DFT results

Compound, Space group, Case, Method, Remark, Result
CuAuRh2Mg4, R-3m, "neutral V_Mg (14-fold site), supercell size: 32 atoms", GGA-PBEsol, -, density of states within about 0.4 eV of the Fermi energy 0.373 states/eV per atom
Mo2V3ZrN6, P3m1, "neutral Vac_V (site 2 of 3), supercell size: 48 atoms", GGA-PBEsol, -, density of states within about 0.4 eV of the Fermi energy 0.517 states/eV per atom
Mn2TiS6, P-3m1, "P_S (site 2 of 3), substitution level 1/24", DFT-LDA, -, density of states within about 0.4 eV of the Fermi energy 0.442 states/eV per atom; spin polarization near E_F -22.63 %; M_tot per cell 22.18 Bohr magnetons; largest single-site spin moment (m_max) 2.899 Bohr magnetons
Sc3As2Te, I4/mmm, "neutral Sc_i, supercell size: 30 atoms", DFT-LDA, -, density of states within about 0.4 eV of the Fermi energy 0.551 states/eV per atom
Fe2RuBa3O9, P-3m1, "Co_Fe, substitution level 1/4", GGA-PBEsol, -, density of states within about 0.4 eV of the Fermi energy 0.478 states/eV per atom; spin polarization near E_F 16.03 %; M_tot per cell 17.97 Bohr magnetons; largest single-site spin moment (m_max) 2.950 Bohr magnetons
Pt2Rh5CoV4, C2/m, -, r²SCAN, -, density of states within about 0.4 eV of the Fermi energy 0.922 states/eV per atom; alloy formation enthalpy from the Cmmm parent compounds V2Rh3Pt and V2Co3Pt 6.321 meV/atom
GaZrSe, P4/nmm, -, HSE, -, density of states within about 0.4 eV of the Fermi energy 0.360 states/eV per atom
Cr2WTiN2, P4mm, "O_N (next to 1 Cr, 1 Ti and 4 W), substitution level 1/8", GGA-PBEsol, -, density of states within about 0.4 eV of the Fermi energy 0.424 states/eV per atom
Al5BN3As3, P3m1, -, DFT-LDA, -, density of states within about 0.4 eV of the Fermi energy 0.114 states/eV per atom
Ti6InBi, Amm2, "neutral Ti-on-In antisite, 32-atom cell", HISS, -, density of states within about 0.4 eV of the Fermi energy 0.728 states/eV per atom
UAl3, Pm-3m, -, r²SCAN, not the ground state, density of states within about 0.4 eV of the Fermi energy 0.736 states/eV per atom; spin polarization near E_F 42.68 %; largest single-site spin moment (m_max) 2.260 Bohr magnetons
SiC (silicon carbide), Imm2, -, GGA-PBEsol, -, density of states within about 0.4 eV of the Fermi energy 0.210 states/eV per atom
HfTiF6, Fm-3m, "S substituting for F, 1 in 24", GGA-PBEsol, -, density of states within about 0.4 eV of the Fermi energy 0.467 states/eV per atom; spin polarization near E_F 98.97 %; M_tot per cell 7 Bohr magnetons; largest single-site spin moment (m_max) 1.245 Bohr magnetons
Sc5Se4, I4/m, -, rev-vdW-DF2, -, density of states within about 0.4 eV of the Fermi energy 0.851 states/eV per atom
Ca4AuBi3, P4/mmm, "Hg substituting for Au, 1 in 4", HSE, -, density of states within about 0.4 eV of the Fermi energy 0.265 states/eV per atom
D019 Co3W, -, -, optPBE-vdW, -, density of states within about 0.4 eV of the Fermi energy 0.866 states/eV per atom; spin polarization near E_F -6.40 %; largest single-site spin moment (m_max) 0.361 Bohr magnetons
Pt2ZrSi2, P4/nmm, -, DFT-LDA, -, density of states within about 0.4 eV of the Fermi energy 0.442 states/eV per atom
Pt3CoTi4Si4, Pm, "neutral Ti_Pt (site 3 of 3), supercell size: 24 atoms", r²SCAN, -, density of states within about 0.4 eV of the Fermi energy 0.588 states/eV per atom
1T-niobium diselenide, P-3m1, -, MS2, -, density of states within about 0.4 eV of the Fermi energy 0.529 states/eV per atom
RhIr2VY2, C2/m, -, DFT-LDA, -, density of states within about 0.4 eV of the Fermi energy 0.617 states/eV per atom
V2Ta4C3, P3m1, "Mn_Ta (site 3 of 4), substitution level 1/16", HISS, -, density of states within about 0.4 eV of the Fermi energy 0.254 states/eV per atom; spin polarization near E_F 13.03 %; largest single-site spin moment (m_max) 3.638 Bohr magnetons
ZnPtSr, Pnma, "Cd_Zn, x_Cd = 25%", optB88-vdW, -, density of states within about 0.4 eV of the Fermi energy 0.348 states/eV per atom
ZnPt3Ca2Si4, P-4m2, "neutral Zn_Si (site 3 of 3), supercell size: 40 atoms", HSEsol, -, density of states within about 0.4 eV of the Fermi energy 0.311 states/eV per atom
CuSbF6, Fm-3m, "P substituting for Sb, 1 in 4", r²SCAN, -, density of states within about 0.4 eV of the Fermi energy 0.161 states/eV per atom; spin polarization near E_F -61.49 %; M_tot per cell 0.667 Bohr magnetons; largest single-site spin moment (m_max) 0.285 Bohr magnetons
MoNbN2, Pmma, "neutral N_i, supercell size: 32 atoms", r²SCAN+SOC, -, density of states within about 0.4 eV of the Fermi energy 0.373 states/eV per atom
Ga2Al3N3P2, R3m, "Mg substituting for Al (next to 1 N), 1 in 12", GGA-PBEsol, -, density of states within about 0.4 eV of the Fermi energy 0.119 states/eV per atom
Ag3MgCa2, P-3m1, -, r²SCAN, -, density of states within about 0.4 eV of the Fermi energy 0.485 states/eV per atom
V2GaC, P63/mmc, "Ir substituting for Ga, 1 in 8", r²SCAN, -, density of states within about 0.4 eV of the Fermi energy 0.548 states/eV per atom
La4SiAs2Se, P2/m, "Bi substituting for Si, 1 in 4", r²SCAN+SOC, "doubtful: the average over energy may be far from the value at the Fermi level itself, and can even change the other way", density of states within about 0.4 eV of the Fermi energy 0.215 states/eV per atom
In6Ni, P4/mmm, -, r²SCAN, -, density of states within about 0.4 eV of the Fermi energy 0.468 states/eV per atom
Sn3AgZr5, P63/mcm, "neutral V_Ag, supercell size: 36 atoms", r²SCAN, -, density of states within about 0.4 eV of the Fermi energy 0.686 states/eV per atom
Cr2ZrBa3O9, P-3m1, -, HSE, -, density of states within about 0.4 eV of the Fermi energy 0.013 states/eV per atom; largest single-site spin moment (m_max) 1.826 Bohr magnetons